| crystal | space group | functional | result |
|---|---|---|---|
| GaPt₃Pd₄ | C2/m, No. 12 | DFT (r2SCAN) | lightness (L*) 85; color coordinate a* 0.00; b* (CIELAB color) 4; chroma (C*ab) 4 |
| strontium disulfide | Immm, No. 71 | r²SCAN+rVV10 | electric field gradient Vzz at Sr 2.54 ×10²¹ V/m²; strontium electric field gradient (EFG) asymmetry parameter 0.03; magnitude of CQ(Sr) 18.7 MHz; position of the highest-frequency peak in the strontium NQR spectrum 3.12 MHz; electric field gradient Vzz at S 27.9 ×10²¹ V/m²; sulfur electric field gradient (EFG) asymmetry parameter 0.04 |
| Rb3Gd(BO3)2 | P-3m1 | DFT (r2SCAN) | elastic stiffness C11 156 GPa; elastic stiffness C12 39.2 GPa; elastic stiffness C13 18.4 GPa; elastic stiffness C33 50.5 GPa; elastic stiffness C44 2.6 GPa; elastic stiffness C14 0.3 GPa |
| K2WO3S | C2/m | DFT (r2SCAN) | n(S 3p) per atom summed over filled states 4.9; mean energy of the filled sulfur 3p states measured from the valence band edge -1.07 eV |